Simulation summary

Compound	Space group	Case	Functional	Result
Cu9In2Ge	P4/mmm	-1% biaxial strain in the (110) plane	HISS+SOC	density of states N(E) averaged over approximately E_F ± 0.4 eV 0.238 states/eV per atom; total energy per atom referenced to zero strain 1.839 meV atom⁻¹; average in-plane stress (tensile positive) -2.155 GPa
VSeS	#6	-	BEEF-vdW	density of states N(E) averaged over approximately E_F ± 0.4 eV 0.524 states/eV per atom; spin polarization around the Fermi energy -10.13 %; largest local magnetic moment (spin contribution) 0.853 μB
Si3CGe2	P-4m2	-	r2SCAN-L	density of states N(E) averaged over approximately E_F ± 0.4 eV 0.076 states/eV per atom
TiSiGe	P2/c	-3% biaxial strain in the (010) plane	DFT-r2SCAN	density of states N(E) averaged over approximately E_F ± 0.4 eV 0.349 states/eV per atom; total energy per atom referenced to zero strain 27.83 meV atom⁻¹; average in-plane stress (tensile positive) -10.47 GPa
Au8Ag3 intermetallic	#12	-3% biaxial strain parallel to (001)	vdW-DF-cx	density of states N(E) averaged over approximately E_F ± 0.4 eV 0.258 states/eV per atom; total energy per atom referenced to zero strain 16.05 meV atom⁻¹; average in-plane stress (tensile positive) -5.207 GPa
Rh2Pt4In7Sn intermetallic	#6	[100] axis strained uniaxially by -0.8%	DFT-HSE06	density of states N(E) averaged over approximately E_F ± 0.4 eV 0.387 states/eV per atom
Fe2CoMn3	P2/m	-1.5% biaxial strain in the (010) plane	optB86b-vdW	density of states N(E) averaged over approximately E_F ± 0.4 eV 1.298 states/eV per atom; largest local magnetic moment (spin contribution) 1.075 μB
magnesium iridium nitride MgIr2N6	#65	-	MS1	density of states N(E) averaged over approximately E_F ± 0.4 eV 0.488 states/eV per atom